DFT results

| Crystal | Symmetry | System | expt. | Theory | Result |
|---|---|---|---|---|---|
| SnGeO₂ | Cm | - | - | rev-vdW-DF2 | unit-cell edge length a 4.878 Å; lattice constant b 4.703 Å; c lattice constant 11.59 Å; crystallographic density Dx 5.579 g/cc; average nearest-neighbor distance 1.988 Å; interaxial angle β in the conventional cell 90.33 deg |
| Li₂NbOsO₆ | R3 | -0.8% isotropic strain within the (0001) plane | - | GGA-PBE | unit-cell edge length a 5.127 Å; c lattice constant 13.81 Å; crystallographic density Dx 6.228 g/cc; average nearest-neighbor distance 1.966 Å; shortest Nb–neighbor distance in the first coordination shell 1.963 Å; maximum distance from Nb to its first-shell neighbors 2.021 Å |
| TaW₃GeSi₇ | Cm | +1.5% strain applied along the [010] axis | - | r²SCAN | unit-cell edge length a 8.545 Å; lattice constant b 3.282 Å; c lattice constant 12.51 Å; crystallographic density Dx 9.924 g/cc; average nearest-neighbor distance 2.616 Å; shortest Si–neighbor distance in the first coordination shell 2.595 Å |
| Ti2ZrS3Se3 | P3m1 | +3% uniaxial strain along [1-100] | - | rev-vdW-DF2 | unit-cell edge length a 3.607 Å; c lattice constant 17.50 Å; crystallographic density Dx 4.457 g/cc; average nearest-neighbor distance 2.532 Å; shortest Zr–neighbor distance in the first coordination shell 2.659 Å; maximum distance from Zr to its first-shell neighbors 2.676 Å |
| GaAlAsSb | R3m | - | - | DFT-LDA | unit-cell edge length a 4.141 Å; c lattice constant 20.34 Å; crystallographic density Dx 4.840 g/cc; average nearest-neighbor distance 2.488 Å |
| ZrMnAu | C2/m | -2% biaxial strain in the (010) plane | - | GGA-PBEsol | unit-cell edge length a 10.70 Å; lattice constant b 3.137 Å; c lattice constant 6.495 Å; crystallographic density Dx 11.14 g/cc; average nearest-neighbor distance 2.704 Å; shortest Au–neighbor distance in the first coordination shell 2.690 Å |
| InGa5N6 | R3 | - | - | GGA-PBE | unit-cell edge length a 5.682 Å; c lattice constant 15.99 Å; crystallographic density Dx 6.100 g/cc; average nearest-neighbor distance 1.984 Å; shortest In–neighbor distance in the first coordination shell 2.144 Å; maximum distance from In to its first-shell neighbors 2.147 Å |
| cubic ZrO₂ | - | - | a = 5.09 Å (fluorite, 298 K), density = 5.89 g/cm³ (cubic, single crystal, synthetic gem cubic zirconia) | GGA-PBE | unit-cell edge length a 5.102 Å; crystallographic density Dx 6.163 g/cc; average nearest-neighbor distance 2.209 Å; minimum distance from Zr to any other atom 2.209 Å |
| bcc Mg | - | - | Mg (P63/mmc): density = 1.74 g/cm³ (cast) | GGA-PBEsol | unit-cell edge length a 3.555 Å; crystallographic density Dx 1.797 g/cc; average nearest-neighbor distance 3.078 Å |
| SrSnHfTiO₆ | F-43m | - | - | GGA-PBE | unit-cell edge length a 8.081 Å; crystallographic density Dx 6.653 g/cc; average nearest-neighbor distance 2.156 Å |
| TiSn₃S₈ | Pm | +1.6% isotropic strain within the (001) plane | - | PBE+D3(BJ) | unit-cell edge length a 6.402 Å; lattice constant b 3.651 Å; c lattice constant 11.32 Å; crystallographic density Dx 4.147 g/cc; average nearest-neighbor distance 2.533 Å; shortest Sn–neighbor distance in the first coordination shell 2.559 Å |
| TaMoCo₆ | P-6m2 | -1.5% isotropic strain within the (0001) plane | - | GGA-PBEsol | unit-cell edge length a 4.993 Å; c lattice constant 4.099 Å; crystallographic density Dx 11.83 g/cc; average nearest-neighbor distance 2.423 Å; shortest Ta–neighbor distance in the first coordination shell 2.497 Å; maximum distance from Ta to its first-shell neighbors 2.548 Å |